Calculated properties

We ran LDA on Cu3Ga3Se2Te4 (C2) and found that its calculated energy gap between occupied and unoccupied states is 0.094 eV. We ran HSE06 on a neutral Ge vacancy (site 3 of 9) in Sn4Ge9Si3 (P1) (32-atom cell) and found that its calculated energy gap between occupied and unoccupied states is 0.000 eV. When N_{O} (site 6 of 6) in SrO6Br2 (Cc) (site fraction 1/24) is calculated with HSE06, the calculated energy gap between occupied and unoccupied states is 2.896 eV, the total spin magnetic moment of the cell is 1 μB and the highest spin magnetic moment among all atomic sites is 0.604 μB. When Ru_{Zn} in 2H-zinc monoselenide (site fraction 1/18) is calculated with PBEsol, the calculated energy gap between occupied and unoccupied states is 0.000 eV. When the silver tin arsenide AgSn2As3 (Cc) is calculated with r2SCAN+rVV10, the calculated energy gap between occupied and unoccupied states is 0.017 eV. When CaPtAs (Pmc21) is calculated with HSE06, the calculated energy gap between occupied and unoccupied states is 0.167 eV. We ran HSE12 on Bi_{Ni} in lanthanum nickel aluminum sulfide La3NiAlS7 (P63) (site fraction 1/4) (remark: not the ground state) and found that its calculated energy gap between occupied and unoccupied states is 2.197 eV, its total spin magnetic moment of the cell is 5 μB and its highest spin magnetic moment among all atomic sites is 1.593 μB. We ran PBEsol on Sn_{Ge}^0 (next to 1 Se and 5 Te) in Sn2Ge4SeTe5 (Pm) (24-atom simulation cell) and found that its calculated energy gap between occupied and unoccupied states is 0.030 eV. When S substituting for O (site 2 of 4) in FeNbO4 (C2/m) (1 in 24) is calculated with PBEsol (remark: not the ground state), the calculated energy gap between occupied and unoccupied states is 0.026 eV. We ran HSE06 on N_{O} (site 4 of 5) in yttrium hafnium zirconium oxide Y4HfZrO10 (P-1) (site fraction 1/20) and found that its calculated energy gap between occupied and unoccupied states is 2.709 eV, its total spin magnetic moment of the cell is 1 μB and its highest spin magnetic moment among all atomic sites is 0.719 μB. When V_{N}^0 (site 2 of 6) in yttrium scandium aluminum nitride YScAlN3 (P3m1) (48-atom simulation cell) is calculated with DD-r2SCANH, the calculated energy gap between occupied and unoccupied states is 0.000 eV. We ran HSE06 on Sn substituting for Ge in Zn2GeO4 (I41/amd) (1 in 4) and found that its calculated energy gap between occupied and unoccupied states is 3.029 eV. We ran HSE06 on Cl_{Se} (next to 6 Pb) in lead tin selenide PbSnSe2 (R-3m) (site fraction 1/16) and found that its calculated energy gap between occupied and unoccupied states is 0.000 eV. When a neutral Ga vacancy (site 2 of 8) in Ga8Se3S5 (P1) (32-atom cell) is calculated with TASK, the calculated energy gap between occupied and unoccupied states is 0.059 eV. We ran HSEsol on substitutional vanadium on the Te site in gamma-tellurium(IV) oxide (site fraction 1/8) and found that its calculated energy gap between occupied and unoccupied states is 2.861 eV, its total spin magnetic moment of the cell is 1 μB and its highest spin magnetic moment among all atomic sites is 0.768 μB. When Au_{Pb} in lead titanium oxide PbTi3O7 (P21/m) (site fraction 1/4) is calculated with HSE12s, the calculated energy gap between occupied and unoccupied states is 2.067 eV, the total spin magnetic moment of the cell is 1 μB and the highest spin magnetic moment among all atomic sites is 0.605 μB. We ran HSE06 on Ni substituting for Co in AuCoO2 (P63/mmc) (1 in 8) and found that its calculated energy gap between occupied and unoccupied states is 0.000 eV, its total spin magnetic moment of the cell is 1 μB and its highest spin magnetic moment among all atomic sites is 1.594 μB. We ran BEEF-vdW on Sb_{S} (next to 1 As and 3 Bi) in Bi3AsS6 (Cmc21) (site fraction 1/24) and found that its calculated energy gap between occupied and unoccupied states is 0.150 eV. When CdGa4Sb4Se (Cm) is calculated with GAM, the calculated energy gap between occupied and unoccupied states is 0.000 eV. When V_{Pb}^0 (site 3 of 4) in lead tin sulfide Pb4Sn3S7 (Imm2) (28-atom simulation cell) is calculated with PBEsol, the calculated energy gap between occupied and unoccupied states is 0.000 eV. We ran LDA on Se_{Te} in a sheet of zirconium monotelluride (site fraction 1/18) and found that its calculated energy gap between occupied and unoccupied states is 0.000 eV. When a neutral As-on-Ga antisite (site 1 of 6) in Ga8As5Sb3 (Pmm2) (32-atom cell) is calculated with B3LYP, the calculated energy gap between occupied and unoccupied states is 0.000 eV. When Sb_{Se} (site 3 of 3) in ordered SrS0.25Se0.75 (P2/c) (site fraction 1/12) is calculated with DD-r2SCANH, the calculated energy gap between occupied and unoccupied states is 1.471 eV, the total spin magnetic moment of the cell is 1 μB and the highest spin magnetic moment among all atomic sites is 0.551 μB. We ran PBEsol on Cu_{i}^0 in indium gallium aluminum antimonide InGaAl2Sb4 (Amm2) (32-atom simulation cell) and found that its calculated energy gap between occupied and unoccupied states is 0.000 eV.